Simulation summary

Compound  Space group  System  Functional  Remark  Result
OH-terminated m-HfO2(001) (7.6 bridging OH nm⁻²)  -  Hf atom (in C9H24HfN3; bonded to 3 N, and to 3 O of the surface) of the adsorbed product of the step O-H* + Hf(NEtMe)4 → O-Hf(NEtMe)3* + HNEtMe, adsorbed at a surface density of 0.95 × 10¹⁴ per cm²  r2SCAN ΔSCF on r2SCAN+rVV10 geometries  its lab check passed, but had no case like this; the product may have lower forms; less sure for a transition metal in a compound  Hf 4f7/2 BE shift from the substrate signal -0.75 eV; Hf 4f7/2 BE shift from the substrate line (initial-state part only) -0.75 eV; screening component of the substrate-referenced hafnium 4f7/2 binding-energy shift 0.00 eV
an N dangling bond (backed by two Si) near the interface of Si3N4 on the polar faces of GaN  -  2.4 Å into the amorphous Si3N4 from interface 2, the N face, (000-1), of GaN against Si3N4, total charge 0, reaction: N-H + H′2 → N-H′ + HH′  RPBE  one path at one site in one model; an end point may not be fully relaxed; more than one step, with one saddle converged; not checked against measurements  reverse energy barrier 1.10 eV
transition state of the gas-phase reaction HN(CH3)2 + Si(OH)3(Si(OH)3) → SiH(OH)3 + Si(OH)3(N(CH3)2)  -  singlet path, step 1 of 2; second reactant: a molecular model of an oxygen vacancy, which is an Si-Si bond; surface modeled: silica  ωB97X-D3(BJ)  -  magnitude of the imaginary wavenumber 124 cm⁻¹; q_Hirshfeld (first reactant fragment) 0.38 e
Ru(0001) (clean surface)  -  tricarbonyl(trimethylenemethane)ruthenium adsorbed on a full inhibitor layer of bis(dimethylamino)dimethylsilane (bound by SiMe2(NMe2)2 → SiC6H17N2* + ½ H2; 1.9 per nm²), less one molecule per cell,, lateral cell area 1.57 nm², under 10 Pa of gas  transition-state theory on rev-vdW-DF2//r2SCAN+rVV10  not checked against measurements; with estimated vibrations  log10 of the equilibrium site occupancy (fraction of sites) by the intact molecule at 250 °C, neglecting reactions 0.0
oxygen vacancy near the a-HfO2/a-InGaZnO4 interface  -  a-InGaZnO4 side, 2.0 Å from interface 2, local coordination 2 Ga + 1 In + 1 Zn  TASK  one site in one model; the glass itself may hold the carrier; a nearby site is lower; a lower state of another sort isn't counted; not converged with the cell's size; a lower structure may be missing; the same calculation in HSE06 missed its lab check  defect level (+2/0) above EV of a-InGaZnO4 2.26 eV
Si substituting for Al at the Σ3 (112)[1-10] symmetric tilt grain boundary in CsCl-type RuAl  -  2.29 solute atoms per nm²  PBEsol + Landauer transport  the same calculation in r2SCAN missed its lab check on pure metals' clean boundaries; the solute hardly binds there; the solute's site lies off the boundary plane; may not be converged  excess specific resistance relative to the clean boundary 0.021 fΩ m²; areal resistance 0.643 fΩ m²; mean reflection coefficient for electrons 46.8 %; specific Landauer conductance (per unit area) 0.7279 ×10¹⁵ S/m²
SiFI(ads) → SiF(ads) + I(ads) on hexagonal MoSi2(10-11) (Si termination)  -  -  rev-vdW-DF2  this method missed its lab check; the surface itself rearranges  ETS − EIS, with the adsorbed reactant as initial state 0.36 eV
the reaction Mo(NH3)I* → Mo(NH2)I* + H* on Mo/N-terminated β-Mo2N(001)  -  -  r2SCAN+rVV10//rev-vdW-DF2  this method puts whole depositions too far uphill; the program warned about an electronic state  ΔrE for separately adsorbed species -0.93 eV
Cl_O in amorphous In-Zn oxide (In:Zn = 5:1)  -  where the host O had bonds of 1.93 Å to Zn and 2.10 and 2.14 Å to In, Fermi level at the bottom of the conduction band, with respect to 1/2 Cl2 and 1/2 O2  HISS  a learned potential made the glass; not checked against measurements; one site in one model; includes a lasting rearrangement of the glass  E_f (q = -1) 3.08 eV
formation of PtCl(CO)2* and SiClI3* from PtCl2(CO)2* and SiI3* on the Si-terminated (011) facet of PtSi (unit cell with b < a < c)  -  -  harmonic transition-state theory on rev-vdW-DF2  this method missed its lab check on barriers; a pose with a barely broken bond is lower; the path may rise further; only an estimate, as no saddle converged  log10 of the forward rate coefficient in s⁻¹ per surface site at 200 °C, for unit coverages of the reactants 9.4; log10 of the forward rate coefficient in s⁻¹ per surface site at 300 °C, for unit coverages of the reactants 10.0; log10 of the forward rate coefficient in s⁻¹ per surface site at 400 °C, for unit coverages of the reactants 10.5
HF-promoted aqueous-phase hydrolysis of the Si-O linkage in the Si(OSiH3)F2-OSiH3 cluster representing SiO2  -  associative attack at 1 molar etchant, with 3 more water molecules included explicitly  r2SCAN-D4/SMD//B3LYP-D4  this method missed its lab check  Gibbs free energy of association of the separated reactants into the reactant complex at 25 °C 31.3 kJ mol⁻¹; G(TS1) − G(separated reactants) for Si–O formation at 25 °C 46.6 kJ mol⁻¹; ΔG of the first intermediate (adduct) vs. separated reactants at 25 °C 33.8 kJ mol⁻¹; Gibbs energy ΔG at 25 °C of transition state 2 (2 hydrogen transfers) referenced to infinitely separated reactants 53.0 kJ mol⁻¹; Gibbs energy ΔG of the 2nd intermediate (addition complex) relative to the infinitely separated reactants at 25 °C 31.9 kJ mol⁻¹; G_rel of the 3rd intermediate (adduct, T = 25 °C, zero at isolated reactants) 54.6 kJ mol⁻¹
tetragonal (P42/nmc) Hf0.5Zr0.5O2 with Be on 9.38% of the cation sites and compensating vacancies on 4.69% of the O sites  -  stress-free, one quasi-random Zr15Hf14Be3O61 cell  DFT (LDA)  the same calculation in r2SCAN+rVV10 missed its lab check; the tetragonal cell is distorted, and is tetragonal only on average  mean strain-clamped static permittivity, electronic plus ionic 30.1; ε_min^S (static, smallest principal value) 22.7; intermediate principal static κ at fixed strain 30.9; largest principal static relative permittivity ε^S 36.6
slab model of the tetragonal Hf0.5Zr0.5O2 (110) surface (P42/nmc, free-standing, 6 cation layers)  -  indexed on a 3.6 × 3.6 × 5.2 Å cell, Hf and Zr in alternate planes, 1×2 cell, bare, held to its symmetry  r2SCAN+rVV10  not checked against measurements; keeps its phase only while its symmetry is held; the k-mesh can miss a band edge  electron affinity (EA) based on the bulk conduction band edge, averaged over the top and bottom surfaces 3.69 eV
bare Rh(111) slab  -  Cl atom (bonded to H, and to Rh of the surface) of intact adsorbed HCl, adsorbed at a surface density of 1.01 × 10¹⁴ per cm²  RPBE ΔSCF on r2SCAN+rVV10 geometries  at best metastable, as a reacted form is lower  Fermi-referenced Cl 2p3/2 XPS binding energy calibrated to a single measured peak 200.32 eV
amorphous oxide with a metal composition of In:Ga:Zn = 3:1:2  -  O atom (bonded to 2 In and 2 Zn; 3.36 Å from the defect) at an O vacancy (charge 0; the missing O was bonded to 3 In; nearest metals In at 1.3 Å, In at 1.9 Å, In at 2.6 Å, In at 3.6 Å and Zn at 3.8 Å)  DFT (r2SCAN)  such values missed their lab check; a learned potential made the glass  nuclear quadrupole coupling constant C_Q of ¹⁷O 1.91 MHz; EFG asymmetry parameter η 0.55
O vacancy near the interface of monoclinic HfO2(001) on amorphous SiO2  -  in monoclinic HfO2, 0.8 Å from interface 2, at a 2-Hf coordinated site  HISS  one site in one model; the same calculation in HSE06 missed its lab check  Et − EV (+2/+1, m-HfO2) 4.23 eV; Et − EV (+1/0, m-HfO2) 4.86 eV; Et − EV (0/-1, m-HfO2) 6.12 eV
thin melt-quenched SiO2 film on fcc Rh(100)  -  layer areal density 39 atoms/nm², average of 2 samples, 116 Å² in-plane cell  DFT (r2SCAN)  not checked against measurements; a learned potential made the layer  fraction of reflected electrons with conserved in-plane wavevector 0.33; electron band-switching probability on reflection 0.48
[FeF6]³⁻(aq)  -  geometry: octahedral, multiplicity: 6  B3LYP-D4/C-PCM with no outer waters  -  zero-point energy correction 24.3 kJ mol⁻¹; harmonic Fe–ligand symmetric stretching frequency 451 cm⁻¹; co-ordination number of the iron centre 6
free pair of neutral niobium and indium atoms  -  lowest electronic state found, relative to the separated-atom limit  scalar-relativistic Hartree-Fock  not checked against measurements  interaction potential at an internuclear distance of 0.35 Å 8071.1 eV; interaction potential at an internuclear distance of 0.4 Å 5547.6 eV; interaction potential at an internuclear distance of 0.45 Å 3947.5 eV; interaction potential at an internuclear distance of 0.5 Å 2909.9 eV; interaction potential at an internuclear distance of 0.6 Å 1682.4 eV; interaction potential at an internuclear distance of 0.7 Å 995.7 eV
amorphous SiO2 terminated with free OH groups at 1.4 per nm²  -  etch step (*O)3Si(OH) + HF(g) → (*O)2SiF(OH) + *OH (HF breaking the Si-O back bond), reacting Si initially has O nearest neighbors at 1.62, 1.64, 1.64 and 1.66 Å and loses its bond to the one at 1.64 Å, 1.45 nm² cell  r2SCAN+rVV10  a lower adsorbed state, with the proton already passed, may exist; one patch of a glass that a learned potential made; one site of one small amorphous model; the surface is metastable, as it has a lower form  vibrational zero-point correction to ΔE‡ with respect to the pre-reaction adsorption complex -0.07 eV; ZPE correction to the reactant adsorption energy 0.08 eV
Os  P6_3/mmc  freestanding (0001) thin film (t = 4.1 nm), 19-atomic-layer film with current flowing along [1-100] at 300 K  RPBE on rescaled r2SCAN geometries  not checked against measurements; a lower magnetic state may have been missed  ballistic conductance per unit width 62.2 G₀/nm; specific ballistic conductance Gb/A 1.16 ×10¹⁵ S/m²; ballistic G/A as a fraction of the bulk value 1.04; ratio of electrical conductivity to that of the bulk for a common constant relaxation time 0.967
*SiCl2CH3 → *SiClCH3 + *Cl on t-WSi2(112) (tetragonal phase, Si-terminated)  -  -  optB88-vdW//rev-vdW-DF2  the same calculation in rev-vdW-DF2 missed its lab check; no saddle, as the path falls straight to the products  proposed-path barrier height above the adsorbed initial state 0.34 eV
3C-SiC (F-43m) containing 1.8×10²¹ cm⁻³ of substitutional Ga_Si (3.7% of the Si sublattice)  -  periodic dopants in charge state q = 0, undoped lattice parameters from r2SCAN, w/o SOC  HSE06 on r2SCAN geometries  not checked against measurements  magnetic moment per impurity atom 0.27 Bohr magnetons; magnetic moment of the gallium atom 0.02 Bohr magnetons; magnetic moment on the atoms neighboring Ga 0.09 Bohr magnetons
acetic acid-induced Si–O scission in Si(OH)3-OSiH3 (a cluster mimicking SiO2) in aqueous medium  -  associative attack at 1 molar etchant, with 3 more water molecules included explicitly  ωB97M-V/SMD//B3LYP-D4  this method missed its lab check  contribution of the gas-phase electronic energy to Δ‡G at T = 25 °C 2.1 kJ mol⁻¹; solvation part of ΔG_act (continuum model, T = 25 °C) 2.0 kJ mol⁻¹; ZPE correction to the activation free energy at 25 °C 13.9 kJ mol⁻¹; finite-temperature enthalpy correction to the Gibbs free energy barrier (without ZPVE) at 25 °C -6.5 kJ mol⁻¹; −TΔS‡ at 25 °C 67.7 kJ mol⁻¹